First-principles data

| crystal | space group | theory | result |
|---|---|---|---|
| CuCoS2 | P21/m | r2SCANh | volume 16.1 Å³ per atom |
| LiScAuAl | F-43m | LDA | bulk modulus 108 GPa |